Simulation summary

HISS gives Ni_Zn in lanthanum iron zinc carbide La2FeZnC (P4/mmm, No. 123) (on 1 of 6 sublattice sites) (remark: doubtful) a total spin moment ms of the cell of 12.46 μ_B.

r2SCAN+rVV10 predicts that neutral V_Rh in RhLi2O2F (P-3m1, No. 164) (supercell size: 54 atoms) has a total spin moment ms of the cell of 3 μ_B and a highest spin moment of any atom of 0.261 μ_B.

LAK predicts that Nb substituting for Sn in rock-salt SnSe (Fm-3m) (25% Nb) has a total spin moment ms of the cell of 3.031 μ_B and a highest spin moment of any atom of 2.189 μ_B.

SCAN+rVV10 predicts that Zn substituting for Nb in InNbO4 (P2/c) (1 in 4) has a total spin moment ms of the cell of 3 μ_B and a highest spin moment of any atom of 0.735 μ_B.

mBJ gives N substituting for O (5-fold site) in La2FeAlO6 (C2/m) (16.7% N) a total spin moment ms of the cell of 4 μ_B and a highest spin moment of any atom of 3.098 μ_B.

rVV10 predicts that P_S (site 2 of 3) in ordered GeS1.5Se0.5 (Cm, No. 8) (with 8.33% phosphorus) has a total spin moment ms of the cell of 1 μ_B and a highest spin moment of any atom of 0.399 μ_B.

DFT-r2SCAN predicts that neutral In_Ti (next to 4 In and 4 Ti) in Ti-In compound Ti3In (Fm-3m, No. 225) (supercell size: 32 atoms) (remark: doubtful) has a total spin moment ms of the cell of 21.5 μ_B.

RS-DDH predicts that neutral V_Mg in magnesium molybdenum fluoride MgMoF5 (C2/c, No. 15) (supercell size: 28 atoms) (remark: not the ground state) has a total spin moment ms of the cell of 10 μ_B and a highest spin moment of any atom of 2.584 μ_B.

r2SCAN+D3(BJ) predicts that neutral V_Cs (10-fold site) in Cs3GeF7 (P4/mbm, No. 127) (supercell size: 44 atoms) has a total spin moment ms of the cell of 1 μ_B and a highest spin moment of any atom of 0.295 μ_B.

DFT-PBEsol predicts that neutral Cl_i in europium(II) chloride (Pnma, No. 62) (supercell size: 24 atoms) has a total spin moment ms of the cell of 55 μ_B and a highest spin moment of any atom of 6.822 μ_B.

DFT-r2SCAN predicts that Ba_K in potassium copper sulfide KCuS (P6_3/mmc, No. 194) (on 1 of 8 sublattice sites) (remark: doubtful: the moment doesn't fit the electron count, so bands are partly filled on this k-mesh) has a total spin moment ms of the cell of 0.624 μ_B and a highest spin moment of any atom of 0.113 μ_B.

DFT-PBEsol gives neutral V_Al (site 1 of 2) in ordered Ga0.4Al0.6As (C2, No. 5) (supercell size: 40 atoms) (remark: doubtful: the moment doesn't fit the electron count, so bands are partly filled on this k-mesh) a total spin moment ms of the cell of 0.742 μ_B and a highest spin moment of any atom of 0.062 μ_B.

DFT (LDA) gives Ir_Ta in fergusonite yttrium tantalate (C2/c, No. 15) (on 1 of 4 sublattice sites) a total spin moment ms of the cell of 2 μ_B and a highest spin moment of any atom of 1.016 μ_B.

DFT-PBEsol predicts that neutral V_Co in Sc-Co-In compound Sc3CoIn2 (P4/mmm, No. 123) (supercell size: 24 atoms) (remark: doubtful) has a total spin moment ms of the cell of 0.354 μ_B.

DFT-PBEsol gives Cr_Bi in magnesium bismuth oxide MgBi2O6 (P4_2/mnm, No. 136) (on 1 of 8 sublattice sites) a total spin moment ms of the cell of 0.926 μ_B and a highest spin moment of any atom of 0.606 μ_B.

DFT-HSE06 predicts that neutral V_Cl (site 6 of 8) in W6PCl17 (Imm2, No. 44) (supercell size: 24 atoms) has a total spin moment ms of the cell of 1 μ_B and a highest spin moment of any atom of 0.738 μ_B.

DFT (LDA) predicts that Te_Br in copper gallium bromide CuGaBr4 (I-4, No. 82) (on 1 of 20 sublattice sites) has a total spin moment ms of the cell of 1 μ_B and a highest spin moment of any atom of 0.641 μ_B.

vdW-DF2 predicts that O_N (site 1 of 3) in barium strontium molybdenum nitride BaSr2MoN4 (Pmn2_1, No. 31) (on 1 of 16 sublattice sites) has a total spin moment ms of the cell of 0.954 μ_B and a highest spin moment of any atom of 0.363 μ_B.

DFT-r2SCAN predicts that neutral Co_Y in yttrium cobalt fluoride YCoF5 (C2/c, No. 15) (supercell size: 28 atoms) has a total spin moment ms of the cell of 16 μ_B and a highest spin moment of any atom of 2.890 μ_B.

rev-vdW-DF2 predicts that Cl substituting for O in ScOF (P41212) (25% Cl) has a total spin moment ms of the cell of 1 μ_B and a highest spin moment of any atom of 0.277 μ_B.

DFT-r2SCAN gives neutral V_P (site 4 of 4) in In4P2AsSb (Pm, No. 6) (supercell size: 32 atoms) (remark: doubtful) a total spin moment ms of the cell of 0.444 μ_B and a highest spin moment of any atom of 0.046 μ_B.

DFT-PBEsol predicts that Au_Ni in nickel tungstate (P2/c, No. 13) (on 1 of 4 sublattice sites) (remark: not the ground state; doubtful: the moment doesn't fit the electron count, so bands are partly filled on this k-mesh) has a total spin moment ms of the cell of 5.615 μ_B and a highest spin moment of any atom of 1.520 μ_B.

r2SCAN+rVV10 predicts that Hg substituting for In in Cs2KInCl6 (Fm-3m) (1 in 4) has a total spin moment ms of the cell of 1 μ_B and a highest spin moment of any atom of 0.157 μ_B.

r2SCAN+rVV10 predicts that Sn_Sb in double perovskite ScBa2SbO6 (on 1 of 4 sublattice sites) (remark: doubtful) has a total spin moment ms of the cell of 0.293 μ_B and a highest spin moment of any atom of 0.024 μ_B.